DFT results

r²SCAN predicts that interstitial Ag atom at the Cd-core interstitial Frank partial in CdTe (space group No. 216) (Burgers vector 1/3⟨111⟩, line along ⟨110⟩, fault plane (111), lowest core structure found, one defect per 18.5 Å of line) has a distance from Ag to its nearest atom (in the bulk, charge +1) of 2.89 Å and a Löwdin charge of Ag (in the bulk, charge +1) of 0.49 e.